[scalar-relativistic r2SCAN] an isolated pair of neutral P and Ir atoms, lowest electronic state found, relative to the separate atoms (remark: not checked against measurements): interaction energy at a separation of 0.6 Å = 895.3 eV, interaction energy at a separation of 0.7 Å = 528.5 eV, interaction energy at a separation of 0.8 Å = 321.9 eV
[r2SCAN-D4//PBE0-D3(BJ)] gas-phase reaction WO2I2 → WO2I + I: bond dissociation enthalpy at 298 K = 315.9 kJ/mol
[r2SCAN on HSE06 geometries] sinoite (N2OSi2), Sn-on-Si substitution (SnSi), charge -1, spin 1/2, about C1 symmetry, nucleus: N with 2 Si at 1.66 Å and 1 Sn at 2.07 Å, 2.07 Å from the atom with the most spin (remark: this charge is never the stable one): C_Q(¹⁴N) = -1.70 MHz, N↑ − N↓ in the atom's Voronoi cell = 0.159 electrons
[r²SCAN] amorphous indium gallium zinc oxide with an atomic ratio of In:Ga:Zn = 4:2:3, O atom (bonded to 3 In and 1 Zn; 2.95 Å from the defect) at interstitial H (charge -1; as H on metal; nearest metals In at 1.8 Å, Zn at 2.3 Å, In at 2.8 Å, Zn at 3.0 Å and Zn at 3.1 Å) (remark: such values missed their lab check; a learned potential made the glass; usually not the lowest form at this charge): ¹⁷O quadrupolar coupling constant C_Q = -2.40 MHz, electric field gradient asymmetry parameter = 0.49
[optB88-vdW//rev-vdW-DF2] surface reaction OH_ad → H_ad + O_ad on the mixed Ru–Si termination of RuSi(110) (structure type CsCl) (remark: not checked against measurements): ΔE_r (each adsorbed species calculated separately) = 0.07 eV
[HSE06] wurtzite GaN alloyed with Mg at 4.17% of the metal sites and O at 4.17% of the non-metal sites, stress-free, one quasi-random Ga46Mg2N46O2 cell (remark: not checked against measurements): static dielectric constant perpendicular to c at fixed strain = 9.20, κ_33 (static, fixed strain) = 10.34
[r2SCAN+rVV10] gallium-doped ZrO2 in the polar Pca2_1 phase, Ga on 6.25% of cation sites with compensating V_O on 1.56% of O sites, (111) film at +3% biaxial strain, one quasi-random Zr30Ga2O63 cell (remark: not checked against measurements; the polar phase is strongly distorted): ⟨ε^S⟩, static relative permittivity = 28.3, clamped out-of-plane dielectric constant of the film (static) = 27.7, average high-frequency dielectric constant ε_∞ = 4.93, ε_11^S (static, a = long axis) = 21.4, static dielectric constant along b at fixed strain = 29.8, ε_cc(0) at fixed strain, c being the polar axis = 33.8
[RPBE + a wind-force scattering model] Rh (Fm-3m, cubic), Sb solute–vacancy exchange jump into a neighboring Rh site, 2.69 Å jump with fractional vector 0, 0.5, 0.5 (remark: the same calculation in r2SCAN missed its lab check; its sign is often wrong in transition metals): K (= Z*_w·ρ, j ∥ jump direction, negative along the electron flow) = 84 uOhm cm